sphalerite (ZnS), Ta_Zn center; DD-RSH-CAM; nearest-neighbour distance d_NN of Ta (neighbour: S), charge +3: 2.28 Å; Ta dopant offset from the lattice site at q = +3: 0.05 Å; nearest-neighbour distance d_NN of Ta (neighbour: S), charge +2: 2.34 Å; Ta dopant offset from the lattice site at q = +2: 0.05 Å; nearest-neighbour distance d_NN of Ta (neighbour: S), charge +1: 2.37 Å; Ta dopant offset from the lattice site at q = +1: 0.03 Å
amorphous InGaZnO4 of low density (5.24 g/cm³), O atom (neighbours Ga at 1.95 Å (which has 5 O), In at 2.07 Å (5 O), In at 2.07 Å (6 O)), defect-free, quenched sample 6, 1 eV broadening, energy scale calibrated to ZnO's measured peak; r2SCAN with a full core hole (remark: not checked against measurements; a learned potential made the glass); O K-edge absorption intensity at the top of peak 1 of 4 (as a cross section): 0.90 Mb; peak absorption cross section at the oxygen K edge (2nd peak out of 4): 0.72 Mb; O K-edge XANES peak cross-section (peak 3 of 4): 0.66 Mb; O K-edge absorption cross section at the 4th of 4 peaks: 0.66 Mb
β-Ga2O3 (C2/m) with 5.56% I occupancy of the O sublattice (N_I = 3.2×10²¹ cm⁻³), supercell with periodic neutral dopants, site neighbouring 3 Ga with 1 at tetrahedral sites, lattice constants from r2SCAN for the undoped host, no spin-orbit; TASK on r2SCAN geometries (remark: not checked against measurements; the valence band edge is ill-defined); calculated mean energy of the lowest impurity band in the gap above the valence band edge: 0.25 eV; calculated minimum energy of the lowest impurity band in the band gap, measured from the valence band maximum: -0.35 eV; calculated maximum energy of the lowest defect band in the gap above the valence band edge: 0.68 eV; filling of the first impurity band in the gap: 100 %; I weight of the lowest impurity band in the band gap: 34 %; weight on atoms neighboring I of the lowest impurity band in the band gap: 6 %
alpha-quartz SiO2 (space group #154), S_O–Na_i center, charge 0, spin 1/2, about C1 symmetry, nucleus: S with 2 Si at 2.06 to 2.24 Å and 1 Na at 2.69 Å, part of the defect, 2.24 Å from the atom with the most spin; HSE06 (remark: the isotropic part lacks core polarization); A_iso(³³S): 12.9 MHz; anisotropic ³³S hyperfine parameter b (A∥ = a + 2b): 2.86 MHz
the reaction Si3H8* → SiH3SiHSiH3* + H* on Si-terminated TaSi2(10-12) precovered with 6.5 I per nm², 1.53 nm² cell; r2SCAN+rVV10//rev-vdW-DF2 (remark: not checked against measurements; the surface itself rearranges; an adsorbed state may be short-lived; it may split as it lands; the layer rearranges into a higher form than its reference, and a lower one may exist; an adsorbate has partly split; the search may have missed a lower arrangement of the layer); ΔE_rxn (species adsorbed separately): 0.89 eV
rock salt MgO, Nb_Mg center, charge 0, spin 3/2, about Oh symmetry, nucleus: O with 5 Mg at 2.02 to 2.12 Å and 1 Nb at 2.21 Å, 2.21 Å from the atom with the most spin, mean of 6 alike; HSE06; ¹⁷O principal hyperfine coupling constant (smallest in magnitude): -1.99 MHz; ¹⁷O HFC principal value A_ii (second largest in magnitude): -1.99 MHz; oxygen-17 hyperfine interaction tensor eigenvalue farthest from zero: 4.26 MHz; core-polarisation term of the isotropic ¹⁷O HFCC: 2.09 MHz
monoclinic HfO2, Mg_Hf–Li_i center, charge state 0, total spin 1/2, approximate point group C1; r2SCAN on HSE06 geometries (remark: this charge is never the stable one); integrated spin density summed over all Hf sites: -0.03 electrons; integrated spin density summed over all Li sites: 0.00 electrons; integrated spin density summed over all Mg sites: 0.00 electrons; integrated spin density summed over all O sites: 1.04 electrons
amorphous Ga-Zn mixed oxide with a molar Ga-to-Zn ratio of 1:1, Zn atom (bonded to 3 O and 1 H; to 4 O without the defect; 1.94 Å from the defect) at an O vacancy holding one H (charge +1; as H on metal; the missing O was bonded to 2 Ga and 1 Zn; nearest metals Ga at 1.8 Å, Zn at 2.1 Å, Ga at 2.8 Å, Zn at 2.9 Å and Ga at 3.2 Å); HSE06 on r2SCAN geometries (remark: such values missed their lab check; a learned potential made the glass); ⁶⁷Zn quadrupole coupling constant (C_Q): 36.6 MHz